Ca₂MnHfO₆ (space group P2₁/c, monoclinic)
functional: r2SCAN+U
manganese 3d occupation number per atom: 4.8
centroid of the occupied Mn 3d PDOS (E_VBM = 0): -3.46 eV
hafnium 5d occupation number per atom: 1.8
centroid of the occupied Hf 5d PDOS (E_VBM = 0): -2.82 eV
oxygen 2p occupation number per atom: 5.1
centroid of the occupied O 2p PDOS (E_VBM = 0): -1.81 eV

BaLaAuTeS₂ (space group Cmcm, orthorhombic)
functional: r2SCAN+rVV10
barium 5p occupation number per atom: 6.0
centroid of the occupied Ba 5p PDOS (E_VBM = 0): -13.34 eV
lanthanum 5d occupation number per atom: 1.9
lanthanum 4f occupation number per atom: 0.2
centroid of the occupied La 4f PDOS (E_VBM = 0): -1.63 eV
gold 5d occupation number per atom: 9.7

ScNi₃As₂ (space group C2/m, monoclinic)
functional: r²SCAN
arsenic 4p occupation number per atom: 3.9
EF-referenced center of mass of the occupied As 4p partial DOS: -4.97 eV

AgV₆O₁₅ (space group P1̄, triclinic)
functional: r2SCAN+U
silver 4d occupation number per atom: 9.8
EF-referenced center of mass of the occupied Ag 4d partial DOS: -2.21 eV
vanadium 3d occupation number per atom: 2.9
EF-referenced center of mass of the occupied V 3d partial DOS: -5.08 eV
oxygen 2p occupation number per atom: 4.7
EF-referenced center of mass of the occupied O 2p partial DOS: -4.46 eV

SrPt₂Sb₂ (space group I4/mmm, tetragonal)
functional: r²SCAN
platinum 5d occupation number per atom: 9.2
EF-referenced center of mass of the occupied Pt 5d partial DOS: -3.45 eV
antimony 5s occupation number per atom: 1.7
EF-referenced center of mass of the occupied Sb 5s partial DOS: -10.13 eV
antimony 5p occupation number per atom: 3.6
EF-referenced center of mass of the occupied Sb 5p partial DOS: -4.10 eV

CaBi₂TcO₆ (space group P2₁/c, monoclinic)
functional: r²SCAN
bismuth 6s occupation number per atom: 1.8
centroid of the occupied Bi 6s PDOS (E_VBM = 0): -9.28 eV
bismuth 6p occupation number per atom: 1.4
centroid of the occupied Bi 6p PDOS (E_VBM = 0): -4.68 eV
technetium 4d occupation number per atom: 4.8
centroid of the occupied Tc 4d PDOS (E_VBM = 0): -3.32 eV

La₂CuSn₂ (space group C2/m, monoclinic)
functional: r²SCAN
lanthanum 5d occupation number per atom: 2.2
EF-referenced center of mass of the occupied La 5d partial DOS: -2.02 eV
lanthanum 4f occupation number per atom: 0.1
EF-referenced center of mass of the occupied La 4f partial DOS: -1.54 eV
copper 3d occupation number per atom: 9.7
EF-referenced center of mass of the occupied Cu 3d partial DOS: -3.18 eV

Zn2SnSiN4 (space group Pmn21)
functional: r²SCAN
silicon 3p occupation number per atom: 1.1
centroid of the occupied Si 3p PDOS (E_VBM = 0): -4.69 eV
nitrogen 2p occupation number per atom: 4.6
centroid of the occupied N 2p PDOS (E_VBM = 0): -3.26 eV

Y₂Ru₂Si (space group C2/c, monoclinic)
functional: r²SCAN
yttrium 4d occupation number per atom: 1.9
EF-referenced center of mass of the occupied Y 4d partial DOS: -2.28 eV
ruthenium 4d occupation number per atom: 7.5
EF-referenced center of mass of the occupied Ru 4d partial DOS: -2.14 eV
silicon 3p occupation number per atom: 2.7
EF-referenced center of mass of the occupied Si 3p partial DOS: -3.52 eV

Bi14MoO24 (space group I4/m)
functional: r²SCAN
bismuth 6s occupation number per atom: 1.7
centroid of the occupied Bi 6s PDOS (E_VBM = 0): -7.99 eV
bismuth 6p occupation number per atom: 1.4
centroid of the occupied Bi 6p PDOS (E_VBM = 0): -3.30 eV
molybdenum 4d occupation number per atom: 3.7
centroid of the occupied Mo 4d PDOS (E_VBM = 0): -4.01 eV

tungsten dioxide (WO₂) (space group P4₂/mnm, tetragonal)
functional: r2SCAN+U
tungsten 5d occupation number per atom: 3.6
EF-referenced center of mass of the occupied W 5d partial DOS: -4.53 eV
oxygen 2p occupation number per atom: 5.0
EF-referenced center of mass of the occupied O 2p partial DOS: -5.62 eV

CaCu₂GaSi (space group Imm2, orthorhombic)
functional: r²SCAN
copper 3d occupation number per atom: 9.7
EF-referenced center of mass of the occupied Cu 3d partial DOS: -3.24 eV
gallium 4s occupation number per atom: 1.3
EF-referenced center of mass of the occupied Ga 4s partial DOS: -6.65 eV
gallium 4p occupation number per atom: 2.7
EF-referenced center of mass of the occupied Ga 4p partial DOS: -3.32 eV

LaRh₂GeSi (space group I4mm, tetragonal)
functional: r²SCAN
lanthanum 5d occupation number per atom: 2.1
EF-referenced center of mass of the occupied La 5d partial DOS: -2.90 eV
lanthanum 4f occupation number per atom: 0.2
EF-referenced center of mass of the occupied La 4f partial DOS: -2.24 eV
rhodium 4d occupation number per atom: 8.3
EF-referenced center of mass of the occupied Rh 4d partial DOS: -3.27 eV

C₁₆H₁₅N₃O₂S (space group P1̄, triclinic)
functional: r2SCAN+rVV10
carbon 2p occupation number per atom: 2.8
centroid of the occupied C 2p PDOS (E_VBM = 0): -4.95 eV
hydrogen 1s occupation number per atom: 0.7
centroid of the occupied H 1s PDOS (E_VBM = 0): -5.71 eV
oxygen 2p occupation number per atom: 4.8
centroid of the occupied O 2p PDOS (E_VBM = 0): -3.76 eV

C4H10BaN8O6 (space group P-1)
functional: r2SCAN+rVV10
nitrogen 2p occupation number per atom: 3.3
centroid of the occupied N 2p PDOS (E_VBM = 0): -4.92 eV
hydrogen 1s occupation number per atom: 0.4
centroid of the occupied H 1s PDOS (E_VBM = 0): -7.54 eV

C2H4K2N2O5 (space group P21/c)
functional: r2SCAN+rVV10
nitrogen 2p occupation number per atom: 2.6
centroid of the occupied N 2p PDOS (E_VBM = 0): -5.50 eV
hydrogen 1s occupation number per atom: 0.5
centroid of the occupied H 1s PDOS (E_VBM = 0): -6.69 eV